Q: What does PBEsol give for SnO2 in C2 (+1% biaxial strain in the (001) plane)?
A: The lattice constant a is 8.784 Å, the lattice constant b is 14.27 Å, the lattice constant c is 5.705 Å, the density is 3.071 g/cm³, the mean distance to the nearest neighbour is 1.949 Å and the shortest distance from O to its first shell of neighbours is 1.939 Å.
When unstrained SnO2 (cassiterite, P42/mnm) is measured, the density is 6.99 g/cm³ (gem-quality mineral).